Calculated properties

r2SCAN+rVV10 predicts that Si(OEt)4 adsorbed on aminated monoclinic HfO2(001), with 3.8 bridging NH2 and 3.8 bridging OH per nm² (coverage 0.95 per nm², intact) (remark: the surface is metastable, as it has a lower form) has a deformation energy of the surface of 0.59 eV, a deformation energy of the adsorbate of 3.10 eV, an interaction energy of the deformed adsorbate and surface of -5.11 eV and a nonlocal dispersion term of the adsorption energy of -0.97 eV.
optB88-vdW//rev-vdW-DF2 predicts that the reaction SiCl* → Cl* + Si* on Si-terminated tetragonal WSi2(112) precovered with 14.5 Si per nm² (supercell area of 1.24 nm²) (remark: the same calculation in rev-vdW-DF2 missed its lab check on clean surfaces' barriers; the surface itself rearranges; the layer rearranges into a lower form than its reference; the search may have missed a lower arrangement of the layer) has an activation barrier from the adsorbed reactant of 0.96 eV.
PBEsol ΔSCF on r2SCAN+rVV10 geometries predicts that an O atom (in C3H9NOZr; bonded to H and Zr, and to Zr of the surface) of the adsorbed product of the step (O)2Zr(NEtMe)2* + H2O → (O)2Zr(NEtMe)(OH)* + HNEtMe (earlier: Zr(NEtMe)4 binds at O-H and loses NEtMe as HNEtMe, then the grafted group loses NEtMe as HNEtMe to another O-H) on hydroxyl-covered monoclinic ZrO$_2$(-111) with a bridging OH density of 4.5 × 10¹⁴ cm⁻² (adsorbed at a surface density of 0.75 × 10¹⁴ per cm²) (remark: not checked against measurements; the product may have lower forms) has a core-level O 1s binding-energy shift (relative to O bonded to 2 H in gaseous H2O) of -3.91 eV.
r2SCAN+rVV10//rev-vdW-DF2 predicts that Al(N(CH3)2)Cl adsorbed on Al-terminated D023-ZrAl3(110) (remark: the same calculation in rev-vdW-DF2 missed its lab check) has a formation energy (against Al(s), CH4(g), NH3(g), HCl(g) and H2(g)) of -1.26 eV.
RPBE gives a Si dangling bond (backed by three Si) near the interface of HfO2 on Si(001) (0.7 Å into the Si from interface 2, the lower (001) face of Si against HfO2, total charge 0, reaction: Si-F + H2O → Si-OH + HF) (remark: one path at one site in one model; an end point may not be fully relaxed; more than one step, with one saddle converged; the path dips below its end; not checked against measurements) a reverse barrier of 0.55 eV.
PBEsol ΔSCF on HSE06 geometries gives a Si atom (bonded to 2 Si at 2.35 to 2.41 Å and 1 Ge at 2.40 Å; 2.1 Å from the defect's centre; 6.2 Å into the Si0.5Ge0.5 from the interface) at a Ge vacancy (charge -1; spin moment 1 μB; 4.9 Å into the Si0.5Ge0.5 from the interface) in a stack of heteroepitaxial Si$_{0.5}$Ge$_{0.5}$ on Si(001) constrained to the substrate's in-plane lattice constant (remark: atoms' shifts narrowly missed their lab check; one small model of the interface; the mean of any spin-split line; the frozen core made Si's shifts 12% too large in test molecules) a core-level Si 2p binding-energy shift (relative to the same atom without the defect) of -0.70 eV.
r2SCAN ΔSCF on r2SCAN+rVV10 geometries gives a C atom (in C2H5; bonded to 3 H and C) of the adsorbed product of the step ZnEt2 → ZnEt* + Et* on Pt(111) (clean surface) (adsorbed at a surface density of 0.94 × 10¹⁴ per cm²) (remark: not checked against measurements; the program warned about the relaxation's electronic state; the product may have lower forms) a core-level C 1s binding-energy shift (relative to C bonded to 3 H and C in gaseous ZnEt2, after adding the adsorbate-free surface's work function) of -1.08 eV, an initial-state part of the C 1s shift (relative to C bonded to 3 H and C in gaseous ZnEt2, after adding the adsorbate-free surface's work function) of 1.10 eV and a final-state (screening) part of the C 1s shift (relative to C bonded to 3 H and C in gaseous ZnEt2, after adding the adsorbate-free surface's work function) of -2.18 eV.
ωB97M(2) with measured sublimation enthalpies gives the reaction Ir(CH2CHCH2)(CO)3(g) + 17/4 O2(g) → Ir(s) + 3 CO2(g) + 3 CO(g) + 5/2 H2O(g) (remark: the same calculation in ωB97M-V missed its lab check) a reaction enthalpy at 298 K of -16.95 eV.
harmonic transition-state theory on r2SCAN+rVV10//rev-vdW-DF2 gives the reaction HfH(NH2)CpCl2* → HfH(NH2)CpCl* + Cl* on Hf/N-terminated HfN(100) (remark: the same calculation in rev-vdW-DF2 missed its lab check on barriers) a log10 of the forward rate constant in s⁻¹ (200 °C) of 9.4, a log10 of the forward rate constant in s⁻¹ (300 °C) of 9.9, a log10 of the forward rate constant in s⁻¹ (400 °C) of 10.3 and a log10 of the backward rate constant in s⁻¹ (300 °C, per site at unit coverages) of 5.4.
HSE06 predicts that a vacancy of N next to interstitial H in beta-Si3N4 (space group P63/m) (on the N site with 3 Si neighbours at a mean 1.73 Å, net spin 1 μB at charge +1 and 0 μB at charge 0, in a metastable form at charge 0) (remark: one charge is never the lowest (negative U)) has a transition level above valence band (+1/0) of 1.78 eV and a transition level below conduction band (+1/0) of 3.99 eV.
LAK ΔSCF on r2SCAN geometries predicts that an O atom (neighbours Ga at 1.85 Å (which has 4 O), Ga at 1.87 Å (4 O), In at 2.28 Å (6 O); 2.49 Å from the defect) at an O vacancy (charge 0; the missing O was bonded to 2 Ga and 1 Zn; nearest metals Ga at 1.6 Å, Zn at 1.7 Å, Ga at 2.2 Å, Ga at 2.6 Å and In at 3.3 Å) in amorphous In-Ga-Zn oxide (In:Ga:Zn = 1:4:1) (remark: not checked against measurements; a learned potential made the glass) has a core-level O 1s binding-energy shift (relative to its element's mean in the defect-free film) of -0.19 eV.
r2SCAN on PBEsol geometries predicts that randomly distributed substitutional Cr on Ti sites in TiSi$_2$ (titanium disilicide) (space group Fddd, #70) (defect-to-lattice-site ratio 2.9:100, corresponding to 9% of the titanium positions) has a rough share of the projected density of states at the Fermi level (on Ti) of 72 %, a rough share of the projected density of states at the Fermi level (on Si) of 16 % and a rough share of the projected density of states at the Fermi level (on Cr) of 12 %.